DFT results

Task: estimate the HSE06 on r²SCAN+rVV10 geometries result for HfO2 (polar orthorhombic Pca2₁) doped with Al on 6.25% of the cation sublattice and charge-balanced by vacancies on 1.56% of O sites (clamped to the polar phase's (001) plane at -1% biaxial strain, in its own lowest orientation, one quasi-random Hf30Al2O63 cell) (remark: not checked against measurements).
Answer: relative energy (polar Pca2_1 film = 0) 0.0 meV per formula unit

Task: estimate the ωB97M-V//ωB97X-D3(BJ) result for the gas-phase dissociative electron attachment e⁻ + BF3(PMe3) → BF2(PMe3)⁻ (as loosely held pieces) + F (remark: not checked against measurements).
Answer: 0 K thermochemical threshold energy 6.42 eV

Q: What does r²SCAN+rVV10 give for a 5-layer stack of GaS in AbbA BccB AbbA BccB AbbA stacking (sites lettered from the bottom, anions in capitals) (remark: not checked against measurements)?
A: The interlayer binding energy per interface is 15.60 meV/Å^2, the change in electrostatic potential from the bottom vacuum to the top vacuum is 0.0 mV and the OOP 2D polarization (positive when pointing up) is 0.000 pC/m.

Task: estimate the r2SCAN result for the tetragonal P42/nmc phase of HfO2 with Si on 6.25% of the cation sublattice and charge-uncompensated vacancies on 1.56% of the O sublattice (stress-free, one quasi-random Hf30Si2O63 cell) (remark: not checked against measurements; the tetragonal cell is distorted, and is tetragonal only on average).
Answer: pseudocubic lattice parameter, shortest axis 5.032 Å, intermediate edge length of the pseudocubic cell 5.052 Å and longest pseudocubic axis 5.201 Å

Task: estimate the DD-RSH-CAM result for oxygen-site boron (B_O) in quartz-type GeO2 (remark: the host's gap may be too wide).
Answer: E(3+/+) - E_VBM 4.73 eV, E_CBM - E(3+/+) 3.93 eV, E(+/-) - E_VBM 6.11 eV and E_CBM - E(+/-) 2.55 eV

Task: estimate the r²SCAN+rVV10 result for the band of the antisymmetric deformation of CH3 bonded to N (mixed with the umbrella of CH3 bonded to N; the higher in wavenumber of 2 such; 15 modes per cell) at the reacting site after the step Hf(NMe2)4 → Hf(NMe2)3* + NMe2* on bare Ru(0001) (1.0 nm² cell) (remark: not checked against measurements; the product may have lower forms).
Answer: I_IR per cell (E ⊥ surface) 4.8 km/mol

Task: estimate the r²SCAN with half a core hole result for an O atom (neighbours Ga at 1.84 Å (which has 5 O), In at 2.06 Å (6 O), In at 2.17 Å (6 O)) in amorphous In-Ga-Zn oxide (In:Ga:Zn = 4:1:1) (defect-free, quenched sample 2, 1 eV broadening, energy scale calibrated to ZnO's measured peak) (remark: such values missed their lab check; a learned potential made the glass).
Answer: O K-edge XANES onset energy at σ = 0.25 Mb 531.88 eV, center of mass of the O K-edge XAS spectrum between 528 and 548 eV 538.76 eV, location of the 1st of 3 maxima in the O K-edge absorption cross-section 534.7 eV, O K-edge XAS peak position (peak 2 of 3) 538.0 eV and O K-edge absorption peak energy (3rd of 3 peaks) 546.7 eV

Task: estimate the r2SCAN result for interstitial C solute atom at the Σ27 asymmetric grain boundary of bcc Mo, (1 -4 1)/(-11 -4 5), 35.4° (site ranked 57 of 67 from the most stable by a learned potential, 0.79 solute atoms per nm²) (remark: not checked against measurements).
Answer: energy of segregation from the most favorable bulk Mo site (negative for exothermic segregation) -0.34 eV

Q: What does r²SCAN ΔSCF on r²SCAN+rVV10 geometries give for a Ta atom (in C8H24N4Ta; bonded to 4 N, and to O of the surface) of reacted Ta(NMe2)5 (split into C8H24N4Ta (on Al and O) and C2H6N (on Al)) on pristine α-Al2O3(0001) (coverage 0.73 per nm²) (remark: its lab check passed, but had no case like this; its calibration, in a metal, may not carry over; other products may be lower; less sure, as electrons probably drifted into a level that the hole pulls down; less sure for a transition metal in a compound)?
A: The Ta 4f7/2 core ionization energy (relative to the vacuum level of the surface with no adsorbate, calibrated using one experimental peak) is 30.90 eV.

Task: estimate the HSE06 ΔSCF on r²SCAN geometries result for a pair made of boron on a lattice site and antimony on a lattice site (B_Si–Sb_Si) in diamond cubic Si (Fd-3m, #227) (charge 0, atom: Sb with 1 B at 2.31 Å and 3 Si at 2.58 Å, part of the defect) (remark: such values missed their lab check, which had only other elements; one k-point can split like atoms by about 0.3 eV).
Answer: Sb 3d core-level binding energy shift relative to substitutional Sb on the Si site in charge state +1 -0.38 eV

Q: What does RPBE//r²SCAN+rVV10 give for a rearranged form of bare C54-TiSi2(001), after adsorbing 0.6 Cl per nm² (1.57 nm² cell) (remark: a rebuilt layer, which a real surface needn't reach)?
A: The surface work function is 4.40 eV and the work function change relative to the unmodified surface is 0.10 eV.

Task: estimate the r²SCAN+rVV10 result for the etch step (*O)2SiF2 + H(g) → (*O)SiF2• + *OH (H• breaking the Si-O back bond, from the O side; once the site has reacted with 1 HF) on SiO2 (amorphous, OH surface density 4.1/nm²) (at a site with one Si that starts bonded to F at 1.57, F at 1.58, O at 1.60 and O at 1.61 Å, whose 1.61 Å bond breaks, 1.45 nm² cell) (remark: one patch of a glass that a learned potential made; one site of one small amorphous model; the surface is metastable, as it has a lower form).
Answer: ΔZPE‡ (relative to the adsorbed state) 0.05 eV, ZPE(TS) − ZPE(separated reactants) 0.08 eV, zero-point contribution to the adsorption energy of the reactant 0.02 eV and ΔE_ZPE for forming the product from the separated reactants 0.24 eV

Task: estimate the transition-state theory on rev-vdW-DF2//r²SCAN+rVV10 result for the reaction Cl* + MoOCl4 → MoOCl5* (bound by one of its O in the place of that Cl) on monoclinic HfO2(-111) chlorinated to 2.3 Cl/nm² at terminal sites and 6.9 Cl/nm² at bridging sites (1.31 nm² cell, gas at 10 Pa) (remark: this method missed its lab check on sticking probabilities; includes the strain of a crowded layer; the product can fall back, so it assumes a further step that takes 1 s).
Answer: log10 of the net rate per site in s⁻¹ at 150 °C, ignoring competing reactions -14.4, log10 of the net rate per site in s⁻¹ at 250 °C, ignoring competing reactions -14.3, log10 of the net rate per site in s⁻¹ at 350 °C, ignoring competing reactions -14.2 and log10 of the net rate per site in s⁻¹ at 450 °C, ignoring competing reactions -14.1

Q: What does r2SCAN give for an O atom (bonded to 1 In, 1 Ga and 1 Zn; to 1 Ga and 3 Zn without the defect; 1.67 Å from the defect) at interstitial H (charge -1; as a hydroxyl; nearest metals Ga at 2.4 Å, Zn at 2.5 Å, Ga at 2.5 Å, Zn at 2.7 Å and Zn at 2.8 Å) in melt-quenched amorphous InGaZnO4 (quench rate 3 K/ps) (remark: such values missed their lab check; a learned potential made the glass; it may ionize in a larger cell; metals trap two of the electrons, and in HSE06 such forms are almost never as stable as charge +1; includes a lasting rearrangement of the glass)?
A: The oxygen-17 quadrupolar coupling C_Q is 3.76 MHz and the asymmetry parameter of the nuclear quadrupole interaction is 0.42.

Task: estimate the rev-vdW-DF2 result for solid Cr(C8H10)(CO)3 (C8H10 has SMILES Cc1cccc(C)c1) (molecular crystal, space group P21/m, 2 formula units per primitive cell) (remark: this method missed its lab check on differences between like compounds).
Answer: zero-point energy change on sublimation -3.8 kJ mol⁻¹

Task: estimate the HISS result for an O vacancy with added N near the interface of amorphous SiO2 on amorphous InGaZnO4 (model 2) (5.7 Å into the amorphous SiO2 from interface 1) (remark: one site in one model; not checked against measurements).
Answer: ΔE_pass relative to N2 molecules, E_F at mid-gap of a-InGaZnO4 (negative = exothermic) 0.77 eV and energy change on passivation from NH3, evolving 3/2 H2, with the Fermi level at midgap of amorphous InGaZnO4 (exothermic < 0) 2.00 eV

Task: estimate the harmonic transition-state theory on r²SCAN+rVV10//rev-vdW-DF2 result for *CH3CH(CH3)C(CH3)CH3 → *CH3C(CH3)C(CH3)CH3 + *H on RuAl(100) (Al-terminated) (remark: the same calculation in rev-vdW-DF2 missed its lab check on barriers).
Answer: base-10 logarithm of the forward reaction rate constant in s⁻¹ at 200 °C 2.5, base-10 logarithm of the forward reaction rate constant in s⁻¹ at 300 °C 4.4, base-10 logarithm of the forward reaction rate constant in s⁻¹ at 400 °C 5.8 and log10 of the site-normalized backward rate constant in s⁻¹ at unit coverages, 300 °C 10.1

Q: What does B2GP-PLYP-D3(BJ)//ωB97X-D3(BJ) give for gaseous Mo(C2H4)(CO)⁺ (sextet, cation of: carbonyl(ethylene)molybdenum) (remark: a ground state's spin is unsure)?
A: The electronic energy of the quartet relative to the sextet is 0.02 eV.

Task: estimate the a collision-limit estimate on PBE0-D3(BJ) result for the gas-phase reaction SiCl2(NH2)2 → SiCl2(NH2) + NH2 (remark: not checked against measurements).
Answer: log10(k∞,max/s⁻¹) at 200 °C -30.3, log10(k∞,max/s⁻¹) at 300 °C -21.7 and log10(k∞,max/s⁻¹) at 400 °C -15.7

Q: What does HSE06-D3(BJ)//r²SCAN+rVV10 give for the reaction N-H* + MoOCl4 → N-MoOCl3* + HCl on AlN(0001), with NH2 on three in four of the top Al atoms and NH3 on the rest (1.00 nm² cell) (remark: r2SCAN+rVV10 missed its lab check on barriers; other bonds change too; the polar slab has an unscreened field)?
A: The TS energy relative to separated reactants is -0.05 eV.

Q: What does B2GP-PLYP-D3(BJ)//ωB97X-D3(BJ) give for gaseous AlH3(py) (name: trihydrido(pyridine)aluminium) (remark: not checked against measurements)?
A: The VIE is 9.40 eV, the adiabatic ionization potential is 8.26 eV, the vertical electron affinity (VEA) is 0.28 eV, the adiabatic EA is 0.70 eV and the anion vertical electron detachment energy (VEDE) is 0.94 eV.

Q: What does ωB97M-V//ωB97X-D3(BJ) give for the gas-phase fragmentation [Pt(C2H4)(CO)2]⁺ → [Pt(C2H4)(CO)]⁺ + CO (remark: not checked against measurements; far from the other functionals)?
A: The ΔE_diss(0 K) is 1.03 eV.

Task: estimate the r²SCAN+rVV10 result for single Au atom on S-deficient freestanding monolayer 1T-SnS2, one S atom removed from the top surface (at the transition state for passing through).
Answer: Δz from the sheet mid-plane (positive upward) 0.37 Å, Au Bader charge -0.45 e, Au magnetic moment (Hirshfeld) 0.15 μB, total spin magnetic moment 1 μB, closest Au–Sn distance 2.50 Å and sheet deformation energy 1.48 eV

Q: What does optB88-vdW on rev-vdW-DF2 geometries give for an ordered monolayer of the phosphonic acid C12H24F3O3P (R-PO(OH)2 → RPO3H* + ½ H2, R = 12,12,12-trifluorododecyl) on bare (110)-oriented tungsten surface (remark: not checked against measurements; a small difference, which magnifies errors)?
A: The reaction energy per additional molecule as coverage goes from 3.54 to 4.04 nm⁻² (negative if favourable) is -4.3 eV and the reaction energy per additional molecule as coverage goes from 4.04 to 4.72 nm⁻² (negative if favourable) is -5.5 eV.